1. Bi2Te3 [R-3m], sheet, 2 layers: HSE06@PBE electron affinity (EA) 4.25 eV [experimental value: Bi2Te3 (R-3m): electron affinity = 5.2 eV]
2. trigonal InGaAlAs$_{3}$ [P3m1, #156], (11$\bar{2}$0) face, film 10.3 angstroms in thickness: r2SCAN+rVV10 (remark: doubtful: it includes the strain energy of another functional's geometry) γ$_{surf}$ 0.78 J/m2
3. monoclinic RuRh [C2/m, #12]: GGA-PBE electronic density of states near the Fermi level (within about 0.4 eV) 1.185 states/eV per atom, ΔE$_{mix}$ vs. P63/mmc Ru and P63/mmc Rh 8.950 meV atom⁻¹
4. hexagonal ordered Ge$_{1.5}$Si$_{1.5}$N$_{4}$ [P$\bar{6}$, #174], carbon on the nitrogen site (next to 3 Si), 12.5% C doping: GGA-PBE lattice constant a 8.038 Å, unit-cell edge length c 2.992 Å, average distance from the dopant site to its 3 nearest neighbors 1.855 Å, change in cell volume per atom 2.897 %
5. rock-salt TiN, oxygen on the nitrogen site, 25% O doping: GGA-PBE electronic density of states near the Fermi level (within about 0.4 eV) 0.490 states/eV per atom
6. MoSeTe [P-3m1], neutral Mo-on-Se antisite, under +1.2% of biaxial strain in the (0001) plane (on the ordered crystal's own axes), 24-atom cell, from the pure elements: r²SCAN (remark: doubtful: it includes the strain energy of another functional's geometry) ΔE$_{f}$ 4.88 eV
7. orthorhombic TiPtSi$_{2}$ [Pmc2$_{1}$, #26], (010) face, film 9.4 angstroms in thickness: GGA-PBE nearest-neighbor distance averaged over all atoms 2.420 Å, film thickness (nucleus to nucleus) 8.818 Å, closest atom–atom distance 2.356 Å
8. monoclinic Mn$_{2}$FeCo$_{2}$Ni$_{7}$ [Pm, #6]: MEAM (force field) G$_{Hill}$ 77.70 GPa, aggregate Young's modulus Y (VRH) 204.5 GPa, Γ-point frequency of the computational cell's topmost phonon branch 299.6 cm⁻¹, mixing enthalpy with respect to P2/m Mn$_{3}$Co$_{2}$Ni$_{7}$ and P2/m Fe$_{3}$Co$_{2}$Ni$_{7}$ 11.86 meV atom⁻¹, Poisson's ratio (Voigt–Reuss–Hill average) 0.316, longitudinal sound speed in the polycrystalline material 5.816 km/s
9. tetragonal Co$_{2}$PdNi$_{2}$ [I4mm, #107], (110) face, film 5.3 angstroms in thickness: r²SCAN electronic density of states near the Fermi level (within about 0.2 eV) 0.927 states/eV per atom, degree of spin polarisation around E$_{F}$ -66.54 %, maximum local spin moment 2.177 Bohr magnetons
10. rhombohedral LiInTi$_{2}$O$_{6}$ [R3, #146], tin on the indium site, 1-in-4 replacement: GGA-PBEsol ΔE$_{sub}$ 0.98 eV
11. ZrSeTe [P3m1], sheet, 3 layers: DFT-LDA (remark: doubtful) work function Φ 5.32 eV
12. rhombohedral Ge$_{4}$Si$_{3}$C [R3m, #160], aluminum on the silicon site (site 1 of 3), 1-in-12 replacement: PET-OMAD-S (machine-learned potential) ΔE$_{sub}$ -1.22 eV
13. Al4GaInP6 [#156]: GGA-PBEsol mean clamped-ion dielectric constant 9.089
14. rhombohedral ordered Cs$_{0.5}$Rb$_{0.5}$I [R$\bar{3}$m, #166]: MACE-MPA-0 (machine-learned potential) atomic volume 55.2 Å3/atom
15. rhombohedral PbCdTe$_{2}$ [R$\bar{3}$m, #166]: GGA-PBEsol (remark: doubtful: it includes the strain energy of another functional's geometry) E$_{form}$ -0.32 eV/atom
16. trigonal GaAl$_{2}$Sb$_{3}$ [P3m1, #156], (11$\bar{2}$0) face, film 4.4 angstroms in thickness: GGA-PBEsol electron affinity (EA) 3.57 eV
17. hexagonal ordered TaAs$_{0.5}$P$_{0.5}$ [P$\bar{6}$m2, #187]: GGA-PBE computed band gap 0.00 eV
18. hexagonal YSeH [P$\bar{6}$m2, #187], (11$\bar{2}$0) face, film 7.6 angstroms in thickness: PW91 γ$_{surf}$ 0.97 J/m2
19. rhombohedral Fe$_{3}$Co [R$\bar{3}$m, #166], nickel on the cobalt site, 12.5% Ni doping: GGA-PBEsol lattice constant a 7.911 Å, unit-cell edge length c 2.427 Å, average distance from the dopant site to its 8 nearest neighbors 2.440 Å, change in cell volume per atom -0.063 %
20. 3R-MoTe$_{2}$: GGA-PBE computed band gap 0.76 eV [experimental value: MoTe2 (phase not stated): band gap = 1.0 eV (layer-type structure)]
21. Al2In2Sb3N [Cmm2]: r²SCAN theoretical density 5.292 g/cm^3, nearest-neighbor distance averaged over all atoms 2.320 Å, lattice constant a 8.377 Å, cell length b 8.437 Å, unit-cell edge length c 5.886 Å, nearest-neighbor distance averaged over In atoms 2.355 Å
22. hexagonal Na$_{6}$SbBi [P$\bar{6}$m2, #187], (11$\bar{2}$0) face, film 13.6 angstroms in thickness: r²SCAN electron affinity (EA) 3.25 eV
23. orthorhombic MnSiO$_{4}$ [Cmmm, #65], neutral vacant silicon site, supercell of 36 atoms: r²SCAN (remark: doubtful: the moment doesn't fit the electron count, so bands are partly filled on this k-mesh) computed maximum gap around the Fermi energy 0.535 eV, computed occupied-unoccupied gap 0.000 eV
24. Na2ZnGeO4 [C2/m]: GGA-PBE min. optical phonon freq. at Γ (imag. as negative) 146.2 cm⁻¹
25. trigonal In$_{3}$As$_{2}$Sb [P3m1, #156], neutral vacant arsenic site (site 2 of 4), 36-atom supercell, elemental reference states: DFT-LDA (remark: doubtful: it includes the strain energy of another functional's geometry) ΔE$_{f}$ 2.67 eV
26. orthorhombic Au$_{2}$O$_{3}$ [Fdd2, #43], (010) face, film 12.8 angstroms in thickness: HSE06@PBE computed minimum direct band gap 1.350 eV
27. tetragonal Zr$_{2}$OsCu [P4/mmm, #123]: MACE-MPA-0 (machine-learned potential) bulk modulus B$_{0}$ 155 GPa
28. hexagonal AgRu [P$\bar{6}$m2, #187], (11$\bar{2}$0) face, film 6.7 angstroms in thickness: GGA-PBE electronic density of states near the Fermi level (within about 0.2 eV) 1.069 states/eV per atom
29. TaNb2N3 [Cm], C substituting for N (next to 3 Nb and 3 Ta), 1 in 18: vdW-DF-C09 (remark: doubtful: it includes the strain energy of another functional's geometry) ΔE$_{sub}$ 2.32 eV
30. HfSSe, neutral vacant hafnium site (next to 4 S and 2 Se) in a sheet, supercell of 27 atoms: SCAN (remark: doubtful) VBM depth below vacuum 6.52 eV
31. monoclinic GeSi$_{2}$N$_{4}$ [P2$_{1}$/m, #11], (010) face, film 5.9 angstroms in thickness: GGA-PBEsol VBM depth below vacuum 6.23 eV
32. HfZrO4 [P-4m2], neutral Hf vacancy, 24-atom cell: HSE06@PBE computed maximum gap around the Fermi energy 3.204 eV, computed occupied-unoccupied gap 1.570 eV, total spin moment per cell 4 Bohr magnetons, maximum local spin moment 0.418 Bohr magnetons